{"formula": "MnNi₉Ga₂", "sg": "P4/mmm", "xc": "r2SCAN meta-GGA", "density [g/cm³]": 9.00, "energy above competing phases [meV/atom]": 6, "cohesive energy [eV/atom]": 4.48, "states at Fermi level [per eV per atom]": 0.57}
{"formula": "ZrNiSn half-Heusler", "xc": "r2SCAN meta-GGA", "density [g/cm³]": 7.80, "energy above competing phases [meV/atom]": -205, "cohesive energy [eV/atom]": 5.26, "experiment": "density = 7.81 g/cm³ (MgAgAs type, X-ray density, X-ray powder diffraction)"}